PBE0-D3(BJ)//ωB97X-D3(BJ) gives the gas-phase ion-pair formation e⁻ + TiCpCl3 → TiCl3⁻ + Cp⁺ + e⁻ (remark: not checked against measurements) a thermochemical reaction threshold ΔE(0 K) of 9.30 eV.
r2SCAN+rVV10 with HSE06 band edges gives Cu on In's site in zinc-blende InAs [F-43m] (in the growth that favours it most, with chemical potentials relative to the elements of 0 eV for Cu and -0.72 eV for In) (remark: not checked against measurements) a defect formation energy ΔHD,q (q = -1, EF = EV) of 1.56 eV, a defect formation energy ΔHD,q (q = -2, EF = EV) of 2.16 eV and a formation energy ΔEf with the Fermi level at the center of the bandgap of 1.35 eV.
DFT (r2SCAN) predicts that an O atom (bonded to 1 Ga and 2 Zn; 3.62 Å from the defect) at interstitial H (charge -1; as a hydroxyl; nearest metals Zn at 2.3 Å, Zn at 2.4 Å, Ga at 2.4 Å, Zn at 2.7 Å and Zn at 2.9 Å) in amorphous 1:3:6 indium-gallium-zinc oxide (remark: not checked against measurements; a learned potential made the glass; metals trap two of the electrons, and in HSE06 such forms are almost never as stable as charge +1; without the cell's charged background, about 0.2 eV higher per unit of positive charge; with the core hole its sign may differ) has an initial-state O 1s core-level shift (CLS) from the mean O binding energy in the defect-free film of 0.23 eV and an initial-state O 1s core-level binding energy shift relative to the same atom in the defect-free structure of -0.11 eV.
ωB97M-V/C-PCM//B3LYP-D4 predicts that aqueous Si-N bond scission in Si(NH2)3-NH2 (a cluster representing silicon nitride) by H3PO4 in the presence of H3O⁺ (reactants plus 3 explicit H2O, preformed etchant complex conc. 1 M, associative mechanism) (remark: this method missed its lab check; the change with temperature is unreliable; probably overstates the barrier, as another protonated group would leave first; ωB97M-V's Si-N barriers are far below those from measured etch rates) has a lg(k/s⁻¹) per bond from Eyring theory at 80 °C and c(preassociated etchant) = 1 mol/L of -0.4 and a lg(k/s⁻¹) per bond from Eyring theory at 160 °C and c(preassociated etchant) = 1 mol/L of 1.9.
CCSD(T)//PBE0-D3(BJ) gives the gas-phase reaction LaCp3 + HF → LaCp2F + CpH (remark: not checked against measurements; the saddle lies below the separated products; the reactants first form a complex; the barrier from the reactants' complex may be much higher) a one-step barrier height in enthalpy at 298 K with respect to the free reactants of -9.1 kJ mol⁻¹.
PBEsol ΔSCF on HSE06 geometries predicts that an O atom (bonded to 1 Si at 1.67 Å and 2 Zr at 2.18 Å; 0.6 Å into the amorphous Hf0.5Zr0.5O2 from the interface) in a stack of amorphous Hf0.5Zr0.5O2 on amorphous SiO2 (remark: atoms' shifts narrowly missed their lab check; one small model of the interface) has an O 1s core-level shift with respect to the mean binding energy in the a-Hf0.5Zr0.5O2 interior of 1.24 eV, an O 1s binding energy shift without final-state screening, measured from the average line inside the amorphous Hf0.5Zr0.5O2 of 0.62 eV and a final-state term of ΔEB(O 1s) relative to the mean line inside the a-Hf0.5Zr0.5O2 of 0.62 eV.
a collision-limit estimate on ωB97M(2)//PBE0-D3(BJ) with Lindemann falloff gives the gas-phase reaction SiCl3I → SiCl3 + I (remark: not checked against measurements) a decadic logarithm of the maximum rate coefficient in s⁻¹ at 300 °C in 100 Pa of N2 of -12.1.
a collision-limit estimate on CCSD(T)//PBE0-D3(BJ) predicts that the gas-phase reaction AlMe2(iPr-amd) → AlMe2 + iPr-amd (iPr-amd: N,N'-diisopropylacetamidinato) (remark: not checked against measurements) has an upper limit of log10 k∞ (k∞ in s⁻¹) at 200 °C of -36.1, an upper limit of log10 k∞ (k∞ in s⁻¹) at 300 °C of -26.2 and an upper limit of log10 k∞ (k∞ in s⁻¹) at 400 °C of -19.3.
r2SCAN on HSE06 geometries gives a vacancy on the O sublattice in theta-Al2O3 (charge +1, spin 1/2, on the O site with 3 Al at a mean 1.83 Å, about Cs symmetry, nucleus: O with 3 Al at 1.74 to 1.89 Å, 1.74 Å from the atom with the most spin, mean of 2 alike) (remark: this charge is never the stable one; in a test radical the isotropic part was over 25% off the all-electron value) an isotropic part of the ¹⁷O hyperfine tensor of -29.8 MHz and a ¹⁷O anisotropic hfi parameter (A∥ − a)/2 of -6.36 MHz.
a collision-limit estimate on CCSD(T)//PBE0-D3(BJ) with Lindemann falloff gives the gas-phase reaction RhCp(CO)2 → RhCp(CO) + CO (remark: not checked against measurements; a ground state's spin is unsure) a decadic logarithm of the maximum rate coefficient in s⁻¹ at 300 °C in 100 Pa of N2 of -2.6.
r2SCAN+rVV10 predicts that HF-adsorbed α-cristobalite SiO2(101) (0.6 molecules/nm² on a surface already bearing 4.9 F/nm²) (A = 1.63 nm² per surface cell) (remark: a rebuilt layer, which a real surface needn't reach) has a mean Bader charge of added H bonded to 1 O of 0.62 e and a mean H-O bond length for added H bonded to 1 O of 0.959 Å.
hybrid DFT (HSE06) predicts that oxygen vacancy with 2 incorporated fluorine atoms near the interface of amorphous SiO2 on amorphous InGaZnO4 (0.7 Å from interface 2 on the amorphous InGaZnO4 side) (remark: one site in one model; a lower structure may be missing; not checked against measurements) has a binding energy against dissociation into 2 free F atoms (positive = bound), at EF = EV of amorphous InGaZnO4 of 3.95 eV, a binding energy against dissociation into 2 free F atoms (positive = bound), at EF = EV + Eg/2 of amorphous InGaZnO4 of 6.57 eV and an energy required to remove 2 F as free atoms, with EF at the CBM of amorphous InGaZnO4 of 9.20 eV.
harmonic transition-state theory on r2SCAN+rVV10//rev-vdW-DF2 predicts that *SiIOCH3 → *CH3O + *SiI on the Si-terminated (10-12) facet of NbSi2 (remark: the same calculation in rev-vdW-DF2 missed its lab check on barriers; the surface itself rearranges; the barrier may be too low, as DFT didn't follow the whole path) has a decadic logarithm of the forward rate coefficient in s⁻¹ at 200 °C of 12.3, a decadic logarithm of the forward rate coefficient in s⁻¹ at 300 °C of 12.4 and a decadic logarithm of the forward rate coefficient in s⁻¹ at 400 °C of 12.5.
PBE0-D3(BJ)//ωB97X-D3(BJ) predicts that the gas-phase dissociative electron attachment e⁻ + C2F5CH=CH2 → CH2CHCF2⁻ + CF3 (parent molecule: 3,3,4,4,4-pentafluoro-1-butene) (remark: not checked against measurements) has a thermochemical reaction threshold ΔE(0 K) of 2.78 eV.
DFT (r2SCAN) predicts that a Zn atom (bonded to 4 O; 2.79 Å from the defect) at interstitial H (charge -1; as H on metal; nearest metals Zn at 1.7 Å, Zn at 1.7 Å, In at 2.6 Å, Zn at 2.8 Å and Zn at 3.0 Å) in indium zinc oxide (amorphous, 1 In per 3 Zn) (remark: such values missed their lab check; a learned potential made the glass; usually not the lowest form at this charge; includes a lasting rearrangement of the glass) has a ⁶⁷Zn C_Q of -15.7 MHz and an EFG tensor asymmetry of 0.81.
LAK + Boltzmann transport predicts that face-centred cubic rhodium (100) with 14.7 × 10¹⁸ oxygen atoms per m², deposited randomly and annealed (averaged over 2 configurations, surface cell area 116 Å²) (remark: the same calculation in r2SCAN missed its lab check) has a diffuse scattering fraction 1 - p (0 for specular scattering) of 0.626 and a one surface's contribution to (ρ − ρ0)d in a thick film of 4.13 μΩ cm nm.
scalar-relativistic r2SCAN predicts that an isolated system of one neutral boron atom and one neutral iridium atom (lowest-lying state found, unrestricted orbitals) has a ⟨S**2⟩ at r = 0.5 Å of 0.00, a ⟨S**2⟩ at r = 0.6 Å of 0.00, a ⟨S**2⟩ at r = 0.7 Å of 0.00, a ⟨S**2⟩ at r = 0.8 Å of 2.00, a ⟨S**2⟩ at r = 0.9 Å of 0.34 and a ⟨S**2⟩ at r = 1 Å of 0.00.
rev-vdW-DF2 gives the band of the Ge-O stretch of O bonded to Ge and Hf (mixed with the Hf-O stretch of O bonded to Ge and Hf; one mode per cell) at the reacting site after the step O-H* + HfCl4 → O-HfCl3* + HCl on Ge(100)-(2×1) surface made up of H–Ge–Ge–OH dimers with all OH groups on one side of the row (A_cell = 1.3 nm²) (remark: the product may have lower forms) an ω_harm of 442 cm⁻¹.
r2SCAN+rVV10 predicts that Ge-doped tetragonal ZrO2 (P42/nmc) with 6.25% of the cation sites substituted (coherent with the (001) plane of the polar phase at +1% biaxial strain, in its own most stable orientation, one SQS supercell (Zr30Ge2O64)) (remark: the tetragonal cell is distorted, and is tetragonal only on average) has an average Bader charge per Ge atom of 2.50 e, an average Bader charge per Zr atom of 2.69 e and an average Bader charge per O atom of -1.34 e.
DFT (r2SCAN) predicts that a Ga atom (bonded to 5 O; 2.74 Å from the defect) at interstitial H (charge -1; as a hydroxyl; nearest metals Zn at 2.3 Å, In at 2.6 Å, Ga at 2.7 Å, In at 2.8 Å and Ga at 2.8 Å) in amorphous 1:1:4 indium-gallium-zinc oxide (remark: not checked against measurements; a learned potential made the glass; it may ionize in a larger cell; metals trap two of the electrons, and in HSE06 such forms are almost never as stable as charge +1; without the cell's charged background, about 0.2 eV higher per unit of positive charge; with the core hole its sign may differ) has an initial-state Ga 1s core-level shift (CLS) from the mean Ga binding energy in the defect-free film of -0.08 eV and an initial-state Ga 1s core-level binding energy shift relative to the same atom in the defect-free structure of -0.05 eV.
rev-vdW-DF2//r2SCAN+rVV10 predicts that the reaction PH3(g) + H* → PH2* + H2(g) (exchange with a surface group; the two bonds swap partners) at a surface Si atom on Si(001)-(2×1)-H surface (lateral cell area of 2.36 nm²) (remark: not checked against measurements) has a binding energy before reaction (negative if bound) of -0.21 eV, an energy of reaction between isolated reactants and isolated products of -0.31 eV, an energy of the adsorbed products relative to the separated reactants, before desorption of -0.35 eV and a desorption energy of the gaseous product of 0.04 eV.
DFT (r2SCAN) predicts that N_O in amorphous In-Ga oxide (In:Ga = 1:2) (O site originally coordinated by Ga (1.78 Å) and two In (2.05 and 2.12 Å)) (remark: a learned potential made the glass; not checked against measurements, and a related check on crystals missed; one site in one model; includes a lasting rearrangement of the glass) has a transition level ε(1-/1+) measured from the VBM of 0.78 eV.
B2GP-PLYP-D3(BJ)//ωB97X-D3(BJ) predicts that the gas-phase ion-pair formation e⁻ + NiCl2(SMe2) → NiCl2⁻ + Me2S⁺ + e⁻ (remark: not checked against measurements) has a thermochemical reaction threshold ΔE(0 K) of 6.25 eV.
RPBE predicts that a near-interface Si dangling-bond defect (two Ge neighbors, one Si neighbor) in HfO2/SiO2/strained Si0.75Ge0.25(001) (lattice-matched in plane to Si) (0.6 Å into the Si0.75Ge0.25 from interface 4, the lower (001) face of Si0.75Ge0.25 against SiO2, total charge 0, reaction: Si• + HF → Si-F + H) (remark: one path at one site in one model; the released atom ends up bonded, not free; not checked against measurements) has a reaction energy of -0.05 eV.